Computed values

Within DFT-r2SCAN, P on O's site in MgO (Fm-3m) (remark: the spin is unsure) is found to have a μ_P in the PAW sphere at defect charge state q = 0 of 0.35 Bohr magnetons.
P on O's site in wurtzite BeO (P63mc) was studied in DFT-r2SCAN, where its μ_P in the PAW sphere at defect charge state q = 0 equals 0.35 Bohr magnetons.
P on N's site in InAl7N8 (Cm) (an ordered alloy, on the 2a site with 4 Al neighbours at a mean 1.94 Å) was studied in DFT-r2SCAN (remark: this charge state isn't settled), where its μ_P in the PAW sphere at defect charge state q = +3 equals 0.24 Bohr magnetons and its μ_P in the PAW sphere at defect charge state q = +1 equals 0.28 Bohr magnetons.